Computed values

TASK gives an O vacancy with added H and F near the interface of orthorhombic Hf0.5Zr0.5O2(100) on amorphous SiO2 (offset 0.7 Å from interface no. 1 toward the interior of the orthorhombic Hf0.5Zr0.5O2) (remark: one site in one model; a metastable level in HSE06; the same calculation in HSE06 missed its lab check) a position of the +2/+1 level above the valence-band top of orthorhombic Hf0.5Zr0.5O2 of 5.10 eV and a position of the -1/-2 level above the valence-band top of orthorhombic Hf0.5Zr0.5O2 of 4.64 eV.
HSE06 gives an O vacancy with 2 N in place of 2 O beside it near the interface of orthorhombic Hf0.5Zr0.5O2(100) on amorphous Al2O3 (z = 0.7 Å into amorphous Al2O3, with z = 0 at interface 1) (remark: one site in one model; a metastable level; this method missed its lab check) a position of the +2/+1 level above the valence-band top of orthorhombic Hf0.5Zr0.5O2 of 2.77 eV and a position of the +1/0 level above the valence-band top of orthorhombic Hf0.5Zr0.5O2 of 2.30 eV.